First-principles data

clean Cu(111) single-crystal surface, ordered monolayer of the thiol C6H6S (R-SH → RS* + ½ H2, R = phenyl), 4.55 molecules/nm², 2 per cell
functional: rev-vdW-DF2
remark: not checked against measurements
work function of the bare surface: 5.07 eV